NiTi(PO4)2 (space group P21/m) by r2SCAN+U => occupation n_2p per O atom 5.0, O 2p-band center vs. VBM (occupied states) -3.18 eV
Rb3PuO4(OH)2·H2O (space group P21/c) by r2SCAN+U => occupation n_2p per O atom 4.7, O 2p-band center vs. VBM (occupied states) -2.13 eV, occupation n_1s per H atom 0.3, H 1s-band center vs. VBM (occupied states) -5.80 eV
Zr2BiTe (space group P21/c) by r2SCAN+rVV10 => occupation n_5s per Te atom 1.6, occupied Te 5s band center relative to the Fermi level -12.44 eV, occupation n_5p per Te atom 4.3, occupied Te 5p band center relative to the Fermi level -4.23 eV
Mg6RhPd (space group I4/mmm) by r²SCAN => occupation n_4d per Rh atom 9.0, occupied Rh 4d band center relative to the Fermi level -2.14 eV, occupation n_4d per Pd atom 9.7, occupied Pd 4d band center relative to the Fermi level -3.39 eV
Ag3(O2)F2 (space group C2/m) by r²SCAN => occupation n_4d per Ag atom 9.8, occupied Ag 4d band center relative to the Fermi level -2.81 eV, occupation n_2p per O atom 4.3, occupied O 2p band center relative to the Fermi level -5.12 eV, occupation n_2p per F atom 5.7, occupied F 2p band center relative to the Fermi level -4.87 eV
Ta3NbGe2C2 (space group P3m1) by r²SCAN => occupation n_4p per Ge atom 2.9, occupied Ge 4p band center relative to the Fermi level -3.46 eV, occupation n_2p per C atom 3.2, occupied C 2p band center relative to the Fermi level -5.06 eV
PbFeBrCl4 (space group P-1) by r2SCAN+U+rVV10 => occupation n_6s per Pb atom 2.0, Pb 6s-band center vs. VBM (occupied states) -6.06 eV, occupation n_6p per Pb atom 1.3, occupation n_3d per Fe atom 5.8, Fe 3d-band center vs. VBM (occupied states) -5.75 eV, occupation n_4p per Br atom 5.4
Zr2CoSi2 (space group C2/m) by r²SCAN => occupation n_4d per Zr atom 3.2, occupied Zr 4d band center relative to the Fermi level -2.32 eV, occupation n_3d per Co atom 7.9, occupied Co 3d band center relative to the Fermi level -2.26 eV, occupation n_3p per Si atom 3.0, occupied Si 3p band center relative to the Fermi level -3.53 eV
Ba2Au3P (space group Pmm2) by r²SCAN => occupation n_5p per Ba atom 6.0, occupied Ba 5p band center relative to the Fermi level -13.84 eV, occupation n_5d per Au atom 9.8, occupied Au 5d band center relative to the Fermi level -4.62 eV, occupation n_3p per P atom 4.4, occupied P 3p band center relative to the Fermi level -2.93 eV
Y2AuGa (space group Amm2) by r²SCAN => occupation n_4d per Y atom 2.0, occupied Y 4d band center relative to the Fermi level -2.09 eV, occupation n_5d per Au atom 9.5, occupied Au 5d band center relative to the Fermi level -5.11 eV, occupation n_4s per Ga atom 1.2, occupied Ga 4s band center relative to the Fermi level -6.27 eV
Rb2ZnPt2O6 (space group C2/m) by r²SCAN => occupation n_4p per Rb atom 5.9, Rb 4p-band center vs. VBM (occupied states) -10.46 eV, occupation n_3d per Zn atom 9.9, Zn 3d-band center vs. VBM (occupied states) -4.38 eV, occupation n_5d per Pt atom 7.7, Pt 5d-band center vs. VBM (occupied states) -3.26 eV
K2P3 (space group Fddd) by r2SCAN+rVV10 => occupation n_3p per K atom 6.0, K 3p-band center vs. VBM (occupied states) -14.49 eV, occupation n_3p per P atom 3.8, P 3p-band center vs. VBM (occupied states) -3.27 eV
Li5Mg2Ag5 (space group C2/m) by r²SCAN => occupation n_4d per Ag atom 9.9, occupied Ag 4d band center relative to the Fermi level -5.00 eV
CaYb(CN2)Cl2 (space group Cm) by r²SCAN => occupation n_5d per Yb atom 0.9, Yb 5d-band center vs. VBM (occupied states) -6.91 eV, occupation n_4f per Yb atom 13.9, Yb 4f-band center vs. VBM (occupied states) -0.08 eV, occupation n_2p per C atom 1.9, C 2p-band center vs. VBM (occupied states) -8.36 eV
LiYbW2O8 (space group P2/c) by r²SCAN => occupation n_5d per Yb atom 1.1, Yb 5d-band center vs. VBM (occupied states) -3.29 eV, occupation n_4f per Yb atom 13, Yb 4f-band center vs. VBM (occupied states) -1.22 eV, occupation n_5d per W atom 3.0, W 5d-band center vs. VBM (occupied states) -4.13 eV
AgSe6Br2 (space group P-1) by r2SCAN+rVV10 => occupation n_4d per Ag atom 9.7, occupied Ag 4d band center relative to the Fermi level -3.82 eV, occupation n_4p per Se atom 4.0, occupation n_4p per Br atom 5.5, occupied Br 4p band center relative to the Fermi level -2.22 eV
Ba2Au4Zn3Ge (space group P-4m2) by r²SCAN => occupation n_5p per Ba atom 6.0, occupied Ba 5p band center relative to the Fermi level -13.72 eV, occupation n_5d per Au atom 9.8, occupied Au 5d band center relative to the Fermi level -4.80 eV, occupation n_3d per Zn atom 10, occupied Zn 3d band center relative to the Fermi level -7.54 eV
SrRh2H7 (space group Cmmm) by r²SCAN => occupation n_4d per Rh atom 8.4, occupied Rh 4d band center relative to the Fermi level -3.17 eV, occupation n_1s per H atom 1.2, occupied H 1s band center relative to the Fermi level -5.93 eV
RaNiIO6 (space group P312) by r²SCAN => occupation n_3d per Ni atom 8.1, Ni 3d-band center vs. VBM (occupied states) -2.49 eV, occupation n_5p per I atom 1.4, I 5p-band center vs. VBM (occupied states) -6.93 eV, occupation n_2p per O atom 5.0, O 2p-band center vs. VBM (occupied states) -3.40 eV
HfPd2Bi (space group P4/mmm) by r²SCAN => occupation n_5d per Hf atom 2.8, occupied Hf 5d band center relative to the Fermi level -3.26 eV, occupation n_4d per Pd atom 9.2, occupied Pd 4d band center relative to the Fermi level -3.77 eV, occupation n_6s per Bi atom 1.8, occupied Bi 6s band center relative to the Fermi level -11.10 eV
Sc3TiIr4 (space group P4/mmm) by r²SCAN => occupation n_3d per Sc atom 1.9, occupied Sc 3d band center relative to the Fermi level -2.93 eV, occupation n_3d per Ti atom 2.8, occupied Ti 3d band center relative to the Fermi level -3.43 eV, occupation n_5d per Ir atom 8.1, occupied Ir 5d band center relative to the Fermi level -3.22 eV
BaMgIn2Ge (space group Imm2) by r²SCAN => occupation n_4s per Ge atom 1.5, occupied Ge 4s band center relative to the Fermi level -8.64 eV, occupation n_4p per Ge atom 3.5, occupied Ge 4p band center relative to the Fermi level -2.68 eV
La2CeYN4 (space group P2/m) by r²SCAN => occupation n_5d per La atom 1.5, occupied La 5d band center relative to the Fermi level -2.61 eV, occupation n_4f per La atom 0.2, occupied La 4f band center relative to the Fermi level -2.37 eV, occupation n_5d per Ce atom 1.7, occupied Ce 5d band center relative to the Fermi level -2.90 eV
Ni5Pt (space group P4/mmm) by r²SCAN => occupation n_3d per Ni atom 8.8, occupied Ni 3d band center relative to the Fermi level -2.27 eV, occupation n_5d per Pt atom 9.0, occupied Pt 5d band center relative to the Fermi level -3.97 eV
BaCaMgGa (space group F-43m) by r²SCAN => occupation n_5p per Ba atom 6.0, occupied Ba 5p band center relative to the Fermi level -13.63 eV, occupation n_4s per Ga atom 1.7, occupied Ga 4s band center relative to the Fermi level -5.49 eV, occupation n_4p per Ga atom 3.4, occupied Ga 4p band center relative to the Fermi level -0.97 eV
β-NiB4O7 by r2SCAN+U => occupation n_3d per Ni atom 8.2, Ni 3d-band center vs. VBM (occupied states) -2.58 eV, occupation n_2p per B atom 1.1, B 2p-band center vs. VBM (occupied states) -6.39 eV, occupation n_2p per O atom 4.9, O 2p-band center vs. VBM (occupied states) -4.12 eV
K2AcReN4 (space group I-4) by r²SCAN => occupation n_3p per K atom 6.0, K 3p-band center vs. VBM (occupied states) -13.73 eV, occupation n_6d per Ac atom 1.5, Ac 6d-band center vs. VBM (occupied states) -2.38 eV, occupation n_5f per Ac atom 0.4, Ac 5f-band center vs. VBM (occupied states) -1.83 eV
C10H14Cl2CoN2O2 (space group P-1) by r2SCAN+rVV10 => occupation n_2p per N atom 3.6, N 2p-band center vs. VBM (occupied states) -5.26 eV, occupation n_1s per H atom 0.6, H 1s-band center vs. VBM (occupied states) -6.97 eV, occupation n_3d per Co atom 7.2, Co 3d-band center vs. VBM (occupied states) -1.85 eV
LaPtAuCd2 (space group I4mm) by r²SCAN => occupation n_5d per Au atom 9.7, occupied Au 5d band center relative to the Fermi level -4.84 eV, occupation n_4d per Cd atom 10, occupied Cd 4d band center relative to the Fermi level -9.25 eV
ZrGeSe3S (space group Cmc21) by r2SCAN+rVV10 => occupation n_3p per S atom 4.3, S 3p-band center vs. VBM (occupied states) -3.95 eV
CaFe3N3 (space group P21/m) by r²SCAN => occupation n_3d per Fe atom 6.3, Fe 3d-band center vs. VBM (occupied states) -3.58 eV, occupation n_2p per N atom 4.4, N 2p-band center vs. VBM (occupied states) -4.36 eV
Sr2InRhO6 (space group P21/c) by r²SCAN => occupation n_5s per In atom 0.5, In 5s-band center vs. VBM (occupied states) -6.21 eV, occupation n_5p per In atom 0.7, In 5p-band center vs. VBM (occupied states) -4.12 eV, occupation n_4d per Rh atom 6.6, Rh 4d-band center vs. VBM (occupied states) -4.28 eV